Computed values

Ag₂NiSn₄ (#12)
functional: DFT-r2SCAN
mean distance from the Ni site to its 8 nearest neighbours: 2.675 Å